We ran r2SCAN meta-GGA on ZrRhP (space group P2_1/m, monoclinic) and found that its plasma frequency is 2.19 eV, its rms Fermi velocity is 3.10 ×10⁵ m/s, its resistivity times mean free path is 34.1 ×10⁻¹⁶ Ω m², its lowest plasma frequency is 1.51 eV, its highest plasma frequency is 2.99 eV and its resistivity times mean free path along best axis is 20.2 ×10⁻¹⁶ Ω m².

We ran r2SCAN meta-GGA on Sc2Fe3Ir (space group P6_3/mmc, hexagonal) and found that its plasma frequency is 2.62 eV, its rms Fermi velocity is 2.70 ×10⁵ m/s, its resistivity times mean free path is 21.3 ×10⁻¹⁶ Ω m², its lowest plasma frequency is 2.33 eV, its highest plasma frequency is 3.11 eV and its resistivity times mean free path along best axis is 15.0 ×10⁻¹⁶ Ω m².

When Mg2AuGa2 (space group C2/m) is calculated with r2SCAN meta-GGA, the plasma frequency is 6.00 eV, the rms Fermi velocity is 9.45 ×10⁵ m/s, the resistivity times mean free path is 13.7 ×10⁻¹⁶ Ω m², the lowest plasma frequency is 4.37 eV, the highest plasma frequency is 6.85 eV and the resistivity times mean free path along best axis is 11.0 ×10⁻¹⁶ Ω m².

When VNiPd2As2 (space group Pmc2_1, orthorhombic) is calculated with r2SCAN meta-GGA, the plasma frequency is 1.63 eV, the rms Fermi velocity is 2.01 ×10⁵ m/s, the resistivity times mean free path is 39.9 ×10⁻¹⁶ Ω m², the lowest plasma frequency is 1.39 eV, the highest plasma frequency is 1.74 eV and the resistivity times mean free path along best axis is 35.5 ×10⁻¹⁶ Ω m².

When Au5Ga2Ge2 (space group C2/m) is calculated with r2SCAN meta-GGA, the plasma frequency is 5.49 eV, the rms Fermi velocity is 7.91 ×10⁵ m/s, the resistivity times mean free path is 13.9 ×10⁻¹⁶ Ω m², the lowest plasma frequency is 4.86 eV, the highest plasma frequency is 5.93 eV and the resistivity times mean free path along best axis is 12.5 ×10⁻¹⁶ Ω m².

We ran r2SCAN meta-GGA on YMg3Zn (space group P2_1/m, monoclinic) and found that its plasma frequency is 4.27 eV, its rms Fermi velocity is 5.47 ×10⁵ m/s, its resistivity times mean free path is 15.9 ×10⁻¹⁶ Ω m², its lowest plasma frequency is 3.03 eV, its highest plasma frequency is 5.47 eV and its resistivity times mean free path along best axis is 10.1 ×10⁻¹⁶ Ω m².

When La7Pt2Te2 (space group Imm2, orthorhombic) is calculated with r2SCAN meta-GGA, the plasma frequency is 1.88 eV, the rms Fermi velocity is 2.22 ×10⁵ m/s, the resistivity times mean free path is 33.7 ×10⁻¹⁶ Ω m², the lowest plasma frequency is 1.34 eV, the highest plasma frequency is 2.55 eV and the resistivity times mean free path along best axis is 19.9 ×10⁻¹⁶ Ω m².

When InBi2 (space group P2_1/m, monoclinic) is calculated with r2SCAN+rVV10, the plasma frequency is 4.31 eV, the rms Fermi velocity is 8.19 ×10⁵ m/s, the resistivity times mean free path is 23.4 ×10⁻¹⁶ Ω m², the lowest plasma frequency is 3.22 eV, the highest plasma frequency is 4.79 eV and the resistivity times mean free path along best axis is 19.0 ×10⁻¹⁶ Ω m².

We ran r2SCAN meta-GGA on YCu2Al (space group Fm-3m, cubic) and found that its plasma frequency is 4.99 eV, its rms Fermi velocity is 6.81 ×10⁵ m/s and its resistivity times mean free path is 13.9 ×10⁻¹⁶ Ω m².

We ran r2SCAN meta-GGA on Ba2MgAg3As4 (space group P-4m2) and found that its plasma frequency is 3.86 eV, its rms Fermi velocity is 9.10 ×10⁵ m/s, its resistivity times mean free path is 32.7 ×10⁻¹⁶ Ω m², its lowest plasma frequency is 0.49 eV, its highest plasma frequency is 4.72 eV and its resistivity times mean free path along best axis is 22.0 ×10⁻¹⁶ Ω m².

We ran r2SCAN meta-GGA on La2YGa2 (space group P4/mbm) and found that its plasma frequency is 2.75 eV, its rms Fermi velocity is 2.84 ×10⁵ m/s, its resistivity times mean free path is 19.9 ×10⁻¹⁶ Ω m², its lowest plasma frequency is 2.57 eV, its highest plasma frequency is 3.08 eV and its resistivity times mean free path along best axis is 16.2 ×10⁻¹⁶ Ω m².

We ran r2SCAN meta-GGA on Nb4Ga2C (space group Fd-3m) and found that its plasma frequency is 2.58 eV, its rms Fermi velocity is 3.52 ×10⁵ m/s and its resistivity times mean free path is 27.6 ×10⁻¹⁶ Ω m².

When Y2MgPt3Si4 (space group P-4m2) is calculated with r2SCAN meta-GGA, the plasma frequency is 4.75 eV, the rms Fermi velocity is 7.54 ×10⁵ m/s, the resistivity times mean free path is 16.8 ×10⁻¹⁶ Ω m², the lowest plasma frequency is 3.00 eV, the highest plasma frequency is 5.42 eV and the resistivity times mean free path along best axis is 13.0 ×10⁻¹⁶ Ω m².

We ran r2SCAN meta-GGA on NiPd2Pt2 (space group I4/mmm, tetragonal) and found that its plasma frequency is 6.62 eV, its rms Fermi velocity is 5.52 ×10⁵ m/s, its resistivity times mean free path is 7.04 ×10⁻¹⁶ Ω m², its lowest plasma frequency is 5.64 eV, its highest plasma frequency is 7.06 eV and its resistivity times mean free path along best axis is 6.03 ×10⁻¹⁶ Ω m².

When Ag2I2Cl5 (space group C2/m, monoclinic) is calculated with r2SCAN+rVV10, the plasma frequency is 1.68 eV, the rms Fermi velocity is 3.02 ×10⁵ m/s, the resistivity times mean free path is 53.7 ×10⁻¹⁶ Ω m², the lowest plasma frequency is 0.17 eV, the highest plasma frequency is 2.84 eV and the resistivity times mean free path along best axis is 18.8 ×10⁻¹⁶ Ω m².

We ran r2SCAN meta-GGA on ordered NiIn0.5Ga0.5 (space group P6_3/mmc, hexagonal) and found that its plasma frequency is 5.79 eV, its rms Fermi velocity is 6.52 ×10⁵ m/s, its resistivity times mean free path is 9.79 ×10⁻¹⁶ Ω m², its lowest plasma frequency is 4.69 eV, its highest plasma frequency is 6.27 eV and its resistivity times mean free path along best axis is 8.55 ×10⁻¹⁶ Ω m².

When Mg5Ga4Al4 (space group I4/m, tetragonal) is calculated with r2SCAN meta-GGA, the plasma frequency is 5.38 eV, the rms Fermi velocity is 7.72 ×10⁵ m/s, the resistivity times mean free path is 13.9 ×10⁻¹⁶ Ω m², the lowest plasma frequency is 4.88 eV, the highest plasma frequency is 6.25 eV and the resistivity times mean free path along best axis is 11.1 ×10⁻¹⁶ Ω m².

When CaYZn2 (space group P4/mmm, tetragonal) is calculated with r2SCAN meta-GGA, the plasma frequency is 4.02 eV, the rms Fermi velocity is 5.42 ×10⁵ m/s, the resistivity times mean free path is 17.6 ×10⁻¹⁶ Ω m², the lowest plasma frequency is 3.33 eV, the highest plasma frequency is 5.11 eV and the resistivity times mean free path along best axis is 11.8 ×10⁻¹⁶ Ω m².

We ran r2SCAN meta-GGA on Zr3Sb (space group I-4, tetragonal) and found that its plasma frequency is 1.29 eV, its rms Fermi velocity is 1.55 ×10⁵ m/s, its resistivity times mean free path is 50.0 ×10⁻¹⁶ Ω m², its lowest plasma frequency is 1.18 eV, its highest plasma frequency is 1.48 eV and its resistivity times mean free path along best axis is 40.5 ×10⁻¹⁶ Ω m².

We ran r2SCAN meta-GGA on ZrTi2ZnN (space group P4/mmm, tetragonal) and found that its plasma frequency is 3.02 eV, its rms Fermi velocity is 3.35 ×10⁵ m/s, its resistivity times mean free path is 19.6 ×10⁻¹⁶ Ω m², its lowest plasma frequency is 2.95 eV, its highest plasma frequency is 3.14 eV and its resistivity times mean free path along best axis is 19.0 ×10⁻¹⁶ Ω m².

When TaPdAl2 (space group P4/mmm, tetragonal) is calculated with r2SCAN meta-GGA, the plasma frequency is 4.59 eV, the rms Fermi velocity is 5.77 ×10⁵ m/s, the resistivity times mean free path is 14.4 ×10⁻¹⁶ Ω m², the lowest plasma frequency is 4.34 eV, the highest plasma frequency is 4.71 eV and the resistivity times mean free path along best axis is 13.7 ×10⁻¹⁶ Ω m².

When SrCu5P2 (space group Immm, orthorhombic) is calculated with r2SCAN meta-GGA, the plasma frequency is 4.55 eV, the rms Fermi velocity is 6.39 ×10⁵ m/s, the resistivity times mean free path is 15.6 ×10⁻¹⁶ Ω m², the lowest plasma frequency is 4.30 eV, the highest plasma frequency is 4.95 eV and the resistivity times mean free path along best axis is 13.7 ×10⁻¹⁶ Ω m².

When CaY3Mg2 (space group P4/mmm, tetragonal) is calculated with r2SCAN meta-GGA, the plasma frequency is 1.98 eV, the rms Fermi velocity is 2.09 ×10⁵ m/s, the resistivity times mean free path is 28.9 ×10⁻¹⁶ Ω m², the lowest plasma frequency is 1.78 eV, the highest plasma frequency is 2.08 eV and the resistivity times mean free path along best axis is 26.7 ×10⁻¹⁶ Ω m².

When NbPd2Pt3 (space group P2_1/m, monoclinic) is calculated with r2SCAN meta-GGA, the plasma frequency is 3.88 eV, the rms Fermi velocity is 4.04 ×10⁵ m/s, the resistivity times mean free path is 13.8 ×10⁻¹⁶ Ω m², the lowest plasma frequency is 3.56 eV, the highest plasma frequency is 4.35 eV and the resistivity times mean free path along best axis is 11.1 ×10⁻¹⁶ Ω m².